Calculated properties

Hg2SiSe4 (space group P-42m, No. 111) by DFT-r2SCAN → density ρ 6.41 g/cm3, ΔE vs. competing phases 22 meV atom⁻¹, E_coh 2.60 eV/atom
AgZnInF6 (space group R3, No. 146) by DFT-HSE06 → computed lowest direct bandgap 4.35 eV
Cs6K4Pd3Pt2C10 (space group C2/m, No. 12) by DFT-HSE06 → computed lowest direct bandgap 2.24 eV, computed E_gap with SO coupling 2.06 eV
SnSiO4 (space group P-1, No. 2) by DFT-r2SCAN → net magnetization 0.0 μ_B/atom
cubic antiperovskite Ti3TlN(310) surface by DFT (LDA) → work function 3.8 eV
Cu4Zn3Al (space group Im-3m, No. 229) by DFT-r2SCAN → rms Fermi velocity 12.67 10⁵ m/s, plasma energy along the a direction 8.32 eV, plasma frequency for light polarized along b 8.32 eV, Drude plasma frequency for E ∥ c 8.32 eV
Ag2BiZn2GaTe2O12 (space group I41/acd, No. 142) by DFT-r2SCAN → E_f -1.2 eV/atom
Dy2Au2In (space group P4/mbm, No. 127) by phonons alone in r2SCAN, at 300 K → electron mean free path λ at 300 K (r2SCAN) 4.2 nm
LaAl3Sn2O8 (space group Pn-3m, No. 224) by DFT-r2SCAN → net magnetization 0.0 μ_B/atom
Cs2LiCu5Se6 (space group P42/nnm, No. 134) by DFT-r2SCAN → bulk elastic modulus 51 GPa
Cr3O8 (space group Cmmm, No. 65) by DFT-r2SCAN → density ρ 3.88 g/cm3, ΔE vs. competing phases 270 meV atom⁻¹, E_coh 4.57 eV/atom, electronic DOS g(EF) 0.24 per eV per atom
RaPrCuS3 (space group Pnma) by DFT-HSE06 (remark: 4f levels left out) → computed lowest direct bandgap 1.30 eV